{"compound": "monoclinic Pt-Cu-Al compound Pt8Cu2Al", "space_group": "C2/m, #12", "method": "r2SCAN meta-GGA", "CIE 1976 lightness": 86, "CIELAB red-green coordinate a*": 0.00, "color parameter b*": 4, "C*": 4}
{"compound": "tetragonal Ti-Mn compound Ti4Mn", "space_group": "I4/m, #87", "method": "r2SCAN meta-GGA", "maximum ρλ over the transport axes [×10⁻¹⁶ Ω m²]": 16.8}
{"compound": "monoclinic C12H8CuN4O2", "space_group": "P21, #4", "method": "r²SCAN+rVV10", "K/G": 2.37, "longitudinal sound velocity [km/s]": 4.01, "transverse acoustic velocity [km/s]": 2.08, "mean sound speed [km/s]": 2.33, "Debye temperature (ΘD) [K]": 316, "κL,min [W/m·K]": 0.95}
{"compound": "SnGe7", "space_group": "P-43m", "method": "r2SCAN meta-GGA", "volume per atom [Å^3/atom]": 24.3}